compound, space group, functional, result
orthorhombic ordered W0.5Mo0.5Ni3, Pmm2, r2SCAN, interband ε2 (3 eV) 28; interband ε2 (5 eV) 9.3
triclinic C7H14N2O4, P-1, r2SCAN+rVV10, bulk modulus 17 GPa